Simulation summary

compound	method	remark	result
ScPd₃(110)/Sc₂Se₃(001) stack	r²SCAN+rVV10	this method failed a lab check: work of separation	work of separation 2.01 J/m²
AlN(101̄0)/LiO(101̄0) stack	r²SCAN+rVV10	-	work of separation 1.12 J/m²; shortest distance across 1.84 Å; interface dipole 2.26 eV
Pt(001)/Ta₂C(0001) interface	r²SCAN+rVV10	this method failed its lab check	work of separation 6.77 J/m²; work of adhesion (at most twice the metal's surface energy) 5.00 J/m²; contact angle 0 degrees
ZnGeAs₂(101)/hexagonal MoS₂(0001) stack	r²SCAN+rVV10	-	work of separation 0.22 J/m²; shortest distance across 2.88 Å; interface dipole -0.07 eV
P4/nmm AgLaOS(001) on P42/mnm GeO2(100)	r²SCAN+rVV10	-	work of separation 0.55 J/m²; shortest distance across 2.35 Å; interface dipole -1.06 eV
LiGa(110)/RuO₂(100) stack	r²SCAN+rVV10	-	work of separation 2.97 J/m²; shortest distance across 1.75 Å; contact potential -1.74 eV
CuAl(001)/MnO(100) stack	r²SCAN+rVV10	this method failed a lab check: work of separation	work of separation 1.43 J/m²
Bi₂Te₃(0001)/YCuS₂(001) stack	r²SCAN+rVV10	-	work of separation 0.25 J/m²; shortest distance across 2.65 Å; interface dipole -0.33 eV
WN(0001)/Po(100) stack	r²SCAN+rVV10	-	work of separation 2.59 J/m²; shortest distance across 2.76 Å; contact potential 0.81 eV
Bi₂GeTe₄(0001)/PbCl₂(001) stack	r²SCAN+rVV10	-	work of separation 0.30 J/m²; shortest distance across 3.58 Å; interface dipole -0.02 eV
Ag₂SiS₃(101̄)/HfSe₂(0001) stack	r²SCAN+rVV10	-	work of separation 0.23 J/m²; shortest distance across 2.74 Å; interface dipole 0.34 eV
Tl(0001)/YB₆(111) interface	r²SCAN+rVV10	-	work of separation 0.80 J/m²; work of adhesion (at most twice the metal's surface energy) 0.80 J/m²; contact angle 45 degrees; spacing 2.50 Å
fcc Co(100)/FeS₂(100) stack	r²SCAN+rVV10	this method failed a lab check: work of separation	work of separation 2.32 J/m²
hexagonal MoS₂(0001)/cubic GaN(111)A stack	r²SCAN+rVV10	-	work of separation 0.61 J/m²; shortest distance across 1.59 Å; interface dipole 0.04 eV
La(001)/Ta₂C(0001) interface	r²SCAN+rVV10	-	work of separation 2.74 J/m²; work of adhesion (at most twice the metal's surface energy) 1.68 J/m²; contact angle 0 degrees; spacing 2.68 Å
CuPd(110)/Ta₃N₅(110) interface	r²SCAN+rVV10	this method failed its lab check	work of separation 1.82 J/m²; work of adhesion (at most twice the metal's surface energy) 1.82 J/m²; contact angle 94 degrees
IrO₂(100)/Hf(0001) stack	r²SCAN+rVV10	-	work of separation 7.44 J/m²; shortest distance across 1.98 Å; contact potential 1.53 eV
P21/c LaVO4(001) on F-43m YPtSb(110)	r²SCAN+rVV10	-	work of separation 1.34 J/m²; shortest distance across 2.20 Å; interface dipole 0.35 eV
Mo₃Al₂C(100)/IrO₂(110) stack	r²SCAN+rVV10	-	work of separation 4.06 J/m²; shortest distance across 1.76 Å; contact potential -1.73 eV
In(101)/Al-terminated LiAlO₂(101) interface	r²SCAN+rVV10	this method failed a lab check: a work of adhesion's change between two substrates	work of separation 0.89 J/m²; work of adhesion (at most twice the metal's surface energy) 0.89 J/m²; contact angle 44 degrees
P63/mcm Ta5N6(0001) on C2/c Pd5B2(201)	r²SCAN+rVV10	-	work of separation 3.24 J/m²; shortest distance across 2.24 Å; contact potential -0.71 eV
P63/mmc Ta4AlC3(0001) on Pnma TiSi(001)	r²SCAN+rVV10	-	work of separation 3.77 J/m²; shortest distance across 2.53 Å; contact potential 0.95 eV
TaAs(103)/Nd₂O₃(0001) stack	r²SCAN+rVV10	this method failed a lab check: work of separation	work of separation 1.53 J/m²
Zr₂Se(110)/CuSe₂(010) stack	r²SCAN+rVV10	-	work of separation 4.22 J/m²; shortest distance across 2.55 Å; contact potential -1.76 eV
ScS(100)/LaRu₂(100) stack	r²SCAN+rVV10	-	work of separation 2.13 J/m²; shortest distance across 2.45 Å; contact potential -1.01 eV
TiSb₂(112)/MgSiN₂(010) stack	r²SCAN+rVV10	this method failed a lab check: work of separation	work of separation 0.97 J/m²
TaSb₂(001)/Fe₃Al₂Si₄(010) stack	r²SCAN+rVV10	-	work of separation 3.68 J/m²; shortest distance across 2.52 Å; contact potential -0.20 eV
GaAs(110)/SiGe(110) stack, fit 2	r²SCAN+rVV10	-	work of separation 1.63 J/m²; shortest distance across 2.40 Å; interface dipole -0.28 eV
P4/mbm Hf3Si2(111) on R-3m RbTbS2(10-11)	r²SCAN+rVV10	this method failed a lab check: work of separation	work of separation 1.38 J/m²
K(110)/Mo₂N(101) interface	r²SCAN+rVV10	this method failed its lab check	work of separation 1.26 J/m²; work of adhesion (at most twice the metal's surface energy) 0.26 J/m²; contact angle 0 degrees
bilayer Au2S	r²SCAN+rVV10	this method failed a lab check: work of separation	work of separation 0.36 J/m²
WSe₂(0001)/LuTaO₄(010) stack	r²SCAN+rVV10	-	work of separation 0.29 J/m²; shortest distance across 3.04 Å; interface dipole -0.01 eV